Calculated properties

monoclinic Al7P2As5 (space group Cm, #8), v_As (q = 0) center (site 3 of 5), 42-atom cell, chemical potentials of the pure elements; optPBE-vdW (remark: doubtful: it includes the strain energy of another functional's geometry); formation energy 3.7 eV
cotunnite HfO2 (space group Pnma, #62), Pb_Hf center, 1 in every 8 substituted; DFT-r2SCAN; lattice constant a 5.569 Å; lattice constant b 3.350 Å; lattice constant c 6.507 Å; mean distance from the doped site to its 9 nearest neighbours 2.349 Å; change in volume per atom 2.115 %
Zr2Ti2Nb2Ni9 (space group P1); DFT-HSE06; computed band gap 0.0 eV
tetragonal YIr2GaSi (space group P4/nmm, #129), Lu_Y center, 1 in every 8 substituted; DFT-r2SCAN; density of states within about 0.4 eV of the Fermi level 0.436 states/eV per atom